Within GGA-PBEsol, a S3SeZn4(11-20) slab [No. 156] (t_film = 9.6 Å) is found to have an E_vac − E_CBM of 3.59 eV. Measurements on Cs2Te (Pnma) find an electron affinity of 0.2 eV. a cesium telluride(001) slab [No. 62] (t_film = 22.8 Å) was studied in GGA-PBEsol, where its E_vac − E_CBM equals 1.37 eV. Within rev-vdW-DF2, a sheet of Br4MoO4W [No. 6] (1L) is found to have an E_vac − E_CBM of 6.00 eV. Within LDA, a sheet of Mo3SeS5 [Cm] (2 layers) (remark: doubtful) is found to have an E_vac − E_CBM of 4.00 eV. Within LDA, the (11-20) surface of GaAlPSb [R3m] (4.1 Å film) is found to have an E_vac − E_CBM of 3.89 eV. The (001) surface of diamond-cubic Ge [Fd-3m] (5.8 Å film, hydrogen-capped) was studied in GGA-PBE, where its E_vac − E_CBM equals 3.42 eV. A sheet of BiSbSeTe2 [No. 160] (3-layer slab) was studied in revPBE+D3(BJ) (remark: doubtful), where its E_vac − E_CBM equals 4.27 eV. The (11-20) surface of LiBC [P63/mmc] (4.1 Å film) was studied in LDA, where its E_vac − E_CBM equals 3.84 eV. Within LDA, a lithium nitride hydride(001) slab [No. 88] (t_film = 7.4 Å) is found to have an E_vac − E_CBM of 1.70 eV. Within GGA-PBEsol, an AlCScTe(11-20) slab [No. 160] (t_film = 11.4 Å) is found to have an E_vac − E_CBM of 3.85 eV. Within PBE+D3(BJ), an As3BGa2(11-20) slab [No. 156] (t_film = 5.8 Å) is found to have an E_vac − E_CBM of 4.92 eV. A sheet of SSeW [No. 8] (3-layer slab) was studied in rev-vdW-DF2 (remark: doubtful), where its E_vac − E_CBM equals 3.99 eV.